crystal	space group	case	theory	result	observed
wurtzite CdSe	P63mc	-2.4% biaxial strain in the (0001) plane	PBE+D3(BJ)	harmonic mean of the directional hole effective masses 0.181 m₀; energy difference ΔE with respect to the unstrained lattice 8.562 meV atom⁻¹; mean biaxial stress (tension positive) -1.961 GPa	unstrained CdSe (P63mc): hole mass = 0.6 m_e
Sn2Ge2SeTe3	Cm	-0.8% uniaxial strain along [001]	r2SCAN meta-GGA	calculated Eg (direct) 0.575 eV	-